According to r²SCAN, ScMgZrPd [P4mm] has a cell volume per atom of 19.9 A^3/atom.